Li2SnS2Se in Cmc2_1 was studied in HSE06 hybrid DFT, where its conduction-band effective mass equals 0.46 m0.

Within r2SCAN meta-GGA, Ba4As2S in Fd-3m is found to have a conduction-band effective mass of 0.42 m0.

Within TASK, CuAlTe2 in Pm is found to have a conduction-band effective mass of 0.62 m0.

A 2D form of Ga2TeSe in Pnma (1 layer) was studied in LDA (VWN), where its conduction-band effective mass equals 0.15 m0.

Within HISS, CsBi2F7 in Cmmm is found to have a conduction-band effective mass of 0.59 m0.

Within r2SCAN meta-GGA, Zn4SiGe3O12 in Cm is found to have a conduction-band effective mass of 0.36 m0.

Zr2TiSnO8 in C222 was studied in r2SCAN meta-GGA, where its conduction-band effective mass equals 3.24 m0.

Within r²SCAN+D3(BJ)-ATM, SbAsTe3 in Pnma is found to have a conduction-band effective mass of 0.16 m0.

Within GGA-PBEsol, CsBrF2 in P6_3/mmc is found to have a conduction-band effective mass of 1.16 m0.

Within r²SCAN+D3(BJ), MgBe2Zn2S5 in R3m (remark: doubtful) is found to have a conduction-band effective mass of 0.43 m0.

Within r2SCAN meta-GGA, Hf4ZrSe10 in C2/m (remark: doubtful) is found to have a conduction-band effective mass of 0.49 m0.

Within r2SCAN meta-GGA, Zr3TiNi4In2Sb2 in C2 (remark: doubtful) is found to have a conduction-band effective mass of 0.59 m0.